Calculated properties

formula & case & method & remark & E_rel (q = +4, from the q = +3 geometry) [eV] & Huang–Rhys factor for lattice relaxation after the charge-state change +3 → +4, evaluated in charge state +4 & 1D effective phonon energy ħΩ, charge +4, +4/+3 CCD [meV] & E_rel (q = +3, from the q = +4 geometry) [eV] & Huang–Rhys factor for lattice relaxation after the charge-state change +4 → +3, evaluated in charge state +3 & 1D effective phonon energy ħΩ, charge +3, +4/+3 CCD [meV] \\
\hline
alpha-GaN & interstitial Ti atom, M_tot = 0 μ_B at q = +4, M_tot = 1 μ_B at q = +3 & DD-r2SCAN & an unsure charge correction; such values missed their lab check & 0.68 & 16 & 38 & 0.78 & 18 & 38 \\